{"compound": "Ca3Cu2O4Br2", "space_group": "I4/mmm", "system": "Cl_Br, Cl doping level: 10%", "method": "r²SCAN+D3(BJ)", "N(E) within ~0.4 eV of E_F [states/eV per atom]": 0.139}
{"compound": "TiRu3P2", "space_group": "Pmc21", "method": "r2SCAN meta-GGA", "N(E) within ~0.4 eV of E_F [states/eV per atom]": 0.388}
{"compound": "Fe5Si3", "space_group": "P63/mcm", "system": "Ir_Fe (8-fold site), 1 out of 20", "method": "HSE06 hybrid DFT", "N(E) within ~0.4 eV of E_F [states/eV per atom]": 0.251, "degree of spin polarisation around E_F [%]": -29.12, "M_tot per cell [Bohr magnetons]": 39.38, "largest local magnetic moment (spin contribution) [Bohr magnetons]": 2.597}
{"compound": "TiTaMo2Co12", "space_group": "P-6m2", "system": "neutral Ta_Mo, 48-atom supercell", "method": "r²SCAN+SOC", "N(E) within ~0.4 eV of E_F [states/eV per atom]": 0.862}
{"compound": "Mg3La4Ge", "space_group": "P4/mmm", "system": "Pb_Mg (14-fold site), 1 out of 12", "method": "GGA-PBEsol", "N(E) within ~0.4 eV of E_F [states/eV per atom]": 0.946}
{"compound": "ZrNbSi2As2", "space_group": "P4mm", "system": "Ti_Zr, 1 out of 4", "method": "HSEsol", "N(E) within ~0.4 eV of E_F [states/eV per atom]": 0.220}
{"compound": "Ti3Pt", "space_group": "Pm-3n", "system": "Ta substituting for Ti, 1 in 24", "method": "GGA-PBEsol", "N(E) within ~0.4 eV of E_F [states/eV per atom]": 1.145}
{"compound": "Mo3Zn", "space_group": "Pm-3n", "method": "r²SCAN+rVV10", "N(E) within ~0.4 eV of E_F [states/eV per atom]": 0.667}
{"compound": "Ba2Pt3PdZn4", "space_group": "P-4m2", "method": "GGA-PBEsol", "N(E) within ~0.4 eV of E_F [states/eV per atom]": 0.342}
{"compound": "La4Pd2Ag5", "space_group": "P2/m", "method": "HISS", "N(E) within ~0.4 eV of E_F [states/eV per atom]": 0.552}
{"compound": "NbMo2Pt2Si6", "space_group": "Cm", "method": "GGA-PBEsol", "N(E) within ~0.4 eV of E_F [states/eV per atom]": 0.503, "Voigt–Reuss–Hill shear modulus [GPa]": 76.05, "polycrystalline Young's modulus (Hill) [GPa]": 202.4, "polycrystalline Poisson's ratio ν (Hill average)": 0.331, "polycrystalline longitudinal sound velocity [km s⁻¹]": 5.803, "transverse wave speed c_T in a polycrystalline solid [km s⁻¹]": 2.919}
{"compound": "ordered Ta0.5Nb0.5W3", "space_group": "Cmmm", "system": "neutral C_i, 32-atom supercell", "method": "r²SCAN+D3(BJ)-ATM", "N(E) within ~0.4 eV of E_F [states/eV per atom]": 0.392}
{"compound": "Ta2WCo9", "space_group": "P4/mmm", "method": "GGA-PBEsol", "N(E) within ~0.4 eV of E_F [states/eV per atom]": 0.941}
{"compound": "Zr2Ru12Si7", "space_group": "P-6", "system": "Na_Zr (18-fold site), 1 out of 4", "method": "r²SCAN+SOC", "N(E) within ~0.4 eV of E_F [states/eV per atom]": 0.804}
{"compound": "Sc6Au5Ag", "space_group": "Cmmm", "method": "r2SCAN meta-GGA", "N(E) within ~0.4 eV of E_F [states/eV per atom]": 0.710}
{"compound": "Pd2Al", "space_group": "Pnma", "method": "mTASK", "N(E) within ~0.4 eV of E_F [states/eV per atom]": 0.327}
{"compound": "TaMn2Ga", "space_group": "Fm-3m", "method": "vdW-DF-cx", "N(E) within ~0.4 eV of E_F [states/eV per atom]": 0.886, "degree of spin polarisation around E_F [%]": -70.26, "largest local magnetic moment (spin contribution) [Bohr magnetons]": 1.203}
{"compound": "Ca2Ir4Ga3Al", "space_group": "P-4m2", "system": "Zn_Ga (4-fold site), 1 out of 12", "method": "GAM", "N(E) within ~0.4 eV of E_F [states/eV per atom]": 0.407}
{"compound": "Ba2AuSb", "space_group": "P4/mmm", "system": "neutral V_Au, 32-atom supercell", "method": "HSE06 hybrid DFT", "N(E) within ~0.4 eV of E_F [states/eV per atom]": 0.277}
{"compound": "ScNiSn", "space_group": "P-62m", "method": "HSE06 hybrid DFT", "N(E) within ~0.4 eV of E_F [states/eV per atom]": 0.278}
{"compound": "titanium aluminum carbide 312", "space_group": "P63/mmc", "system": "Au_Al, 1 out of 8", "method": "HSE06 hybrid DFT", "N(E) within ~0.4 eV of E_F [states/eV per atom]": 0.257}
{"compound": "Hf3Co2Zn3", "space_group": "P31m", "system": "Fe_Co, 1 out of 6", "method": "DFT-LDA", "N(E) within ~0.4 eV of E_F [states/eV per atom]": 0.687}
{"compound": "ErMn2Si2", "space_group": "I4/mmm", "method": "HSE06 hybrid DFT", "remark": "doubtful: the cells may be in different spin or electronic states, so their differences needn't come from the stated change", "N(E) within ~0.4 eV of E_F [states/eV per atom]": 0.776, "degree of spin polarisation around E_F [%]": -44.65, "largest local magnetic moment (spin contribution) [Bohr magnetons]": 3.326, "experiment": "ordered moment = 8.9 μB (for Er)"}
{"compound": "Sr2Zn4AlGe3", "space_group": "P-4m2", "system": "neutral V_Zn (site 3 of 3), 30-atom supercell", "method": "r²SCAN+D3(BJ)", "remark": "doubtful", "N(E) within ~0.4 eV of E_F [states/eV per atom]": 0.249}